Calculated properties

## double perovskite OsYSr<sub>2</sub>O<sub>6</sub>(10-1) slab, top layer O, then O and O
r²SCAN results
tensile surface stress averaged over directions: 1.1 N/m

## FeB<sub>4</sub>(100) slab (Pnnm, no. 58), top layer half a layer of Fe, then B
r²SCAN results
tensile surface stress averaged over directions: 2.9 N/m

## Mg4W2O9 (C2/c), (100) surface, ending in Mg2O over 2 O and W2O2
r2SCAN+U results
tensile surface stress averaged over directions: -1.5 N/m

## Si<sub>2</sub>NCl<sub>5</sub>(011) slab (P2<sub>1</sub>/c, no. 14), top layer Cl, then Cl, Cl, Cl and Si<sub>2</sub>Cl
r2SCAN+rVV10 results
tensile surface stress averaged over directions: 0.1 N/m

## Ir<sub>3</sub>Cr(110) slab (Pm-3m, no. 221), top layer half a layer of CrIr, then 2 Ir
r²SCAN results
tensile surface stress averaged over directions: 2.1 N/m

## AlCdCuTe<sub>3</sub>(010) slab (Cm, no. 8), top layer AlCdCuTe3, then AlCdCuTe3
r2SCAN+rVV10 results
tensile surface stress averaged over directions: 0.4 N/m

## Sc<sub>2</sub>Se<sub>3</sub>(131) slab (C2/m, no. 12), top layer Sc<sub>2</sub>Se<sub>3</sub>, then Sc<sub>2</sub>Se<sub>3</sub>
r²SCAN results
tensile surface stress averaged over directions: 0.9 N/m

## Ti<sub>3</sub>C<sub>2</sub>N(010) slab (Immm, no. 71), top layer Ti<sub>3</sub>C<sub>2</sub>N, then Ti<sub>3</sub>C<sub>2</sub>N
r²SCAN results
tensile surface stress averaged over directions: 3.4 N/m